Calculated properties

Q: What does RPBE//rev-vdW-DF2 give for the reaction CH3CH2C* → CH3CHC* + H* on Ir(211) (remark: not checked against measurements)?
A: The reaction energy (each species adsorbed separately) is -0.15 eV.